CuAgK2F6 (I4/mmm, no. 139), neutral helium interstitial, 30-atom cell by r2SCAN meta-GGA → largest shift of a host atom 0.246 Å
Mn6CN2 (P-31m, no. 162), neutral nitrogen self-interstitial, 27-atom cell by r2SCAN meta-GGA → largest shift of a host atom 0.232 Å
ordered Ge0.0625Si0.9375 (Amm2, no. 38), neutral silicon self-interstitial, 32-atom cell by r2SCAN meta-GGA → largest shift of a host atom 0.139 Å
Al2Ta4CN (P-3m1, no. 164), neutral nitrogen self-interstitial, 32-atom cell by r2SCAN meta-GGA → largest shift of a host atom 0.132 Å
LuScCu2O2Se2 (P4mm), neutral H interstitial, 32-atom cell by DFT (PBEsol) → largest shift of a host atom 0.353 Å
Sn2Zn (Fm-3m, no. 225), neutral tin self-interstitial, 24-atom cell by r2SCAN meta-GGA → largest shift of a host atom 3.153 Å
SnGaMg14 (P4/mmm, no. 123), neutral oxygen interstitial, 32-atom cell by r2SCAN meta-GGA → largest shift of a host atom 0.094 Å
Sn3Se4 (R-3m, no. 166), neutral oxygen interstitial, 28-atom cell by r²SCAN+rVV10 → largest shift of a host atom 0.598 Å
Sn6GeO8 (P63mc), neutral Ge interstitial, 30-atom cell by r2SCAN meta-GGA → largest shift of a host atom 0.046 Å
Ni5Pt4Fe3 (P-4m2, no. 115), neutral carbon interstitial, 48-atom cell by r2SCAN meta-GGA → largest shift of a host atom 0.136 Å
NiCdCs2F6 (Fm-3m, no. 225), neutral fluorine self-interstitial, 30-atom cell by r2SCAN meta-GGA (remark: not the ground state) → largest shift of a host atom 0.608 Å
Al4Fe3 (C2/m, no. 12), neutral carbon interstitial, 42-atom cell by DFT (PBEsol) → largest shift of a host atom 0.154 Å
In2NP (Cm, no. 8), neutral indium-site vacancy (site 3 of 6), 36-atom cell by r2SCAN meta-GGA → largest shift of a host atom 0.409 Å
Zr4C3P (R-3m, no. 166), neutral nitrogen interstitial, 32-atom cell by r2SCAN meta-GGA → largest shift of a host atom 0.234 Å
SrRu2GeAs (I4mm), neutral Sr interstitial, 25-atom cell by r2SCAN meta-GGA → largest shift of a host atom 0.633 Å
BiCs2Cl5 (I4mm, no. 107), neutral chlorine self-interstitial, 32-atom cell by HSE06 hybrid DFT → largest shift of a host atom 0.205 Å
Al4YSr (F-43m, no. 216), neutral strontium self-interstitial, 24-atom cell by r2SCAN meta-GGA → largest shift of a host atom 1.466 Å
CsFeGaF6 (P312), neutral Ga interstitial, 27-atom cell by r2SCAN meta-GGA → largest shift of a host atom 0.359 Å
AlCuPdY3Mg3 (P3, no. 143), neutral oxygen interstitial, 27-atom cell by r2SCAN meta-GGA → largest shift of a host atom 0.265 Å
VK2FCl4 (P4/mmm, no. 123), neutral vanadium-site vacancy, 32-atom cell by r2SCAN meta-GGA → largest shift of a host atom 0.474 Å
In2ZnPdPt2Hf3 (Cm, no. 8), neutral zinc self-interstitial, 27-atom cell by r2SCAN meta-GGA → largest shift of a host atom 0.565 Å
VMnMgP2O8F2 (P-1, no. 2), neutral vanadium self-interstitial, 30-atom cell by r2SCAN meta-GGA → largest shift of a host atom 0.333 Å
SnGe4SSe4 (Cm, no. 8), neutral selenium self-interstitial, 30-atom cell by DFT (PBEsol) → largest shift of a host atom 1.294 Å
VMn2PO7 (Cm, no. 8), neutral lithium interstitial, 33-atom cell by HSE06 hybrid DFT → largest shift of a host atom 0.879 Å
PdRhCa2N (P4/mmm, no. 123), neutral calcium-on-palladium antisite, 40-atom cell by r2SCAN meta-GGA → largest shift of a host atom 0.225 Å
Sr3AsClBr2 (P4/mmm, no. 123), neutral chlorine self-interstitial, 28-atom cell by r2SCAN meta-GGA → largest shift of a host atom 0.935 Å
Al2CuPt2Ru (P-4m2, no. 115), neutral copper self-interstitial, 24-atom cell by r2SCAN meta-GGA → largest shift of a host atom 2.415 Å
ZrHfS3Te (P2/m, no. 10), neutral hafnium self-interstitial, 24-atom cell by rVV10 → largest shift of a host atom 0.240 Å
RhLa4O7 (C2/m, no. 12), neutral hydrogen interstitial, 36-atom cell by r2SCAN meta-GGA → largest shift of a host atom 0.317 Å
VB2F8 (C2/m, no. 12), neutral lithium interstitial, 33-atom cell by r²SCAN+D3(BJ) → largest shift of a host atom 1.385 Å
Al4Y3Ge2 (P31m, no. 157), neutral nitrogen interstitial, 27-atom cell by r2SCAN meta-GGA → largest shift of a host atom 0.143 Å
CaMo6Te6 (P-6), neutral Mo interstitial, 26-atom cell by r2SCAN meta-GGA → largest shift of a host atom 0.156 Å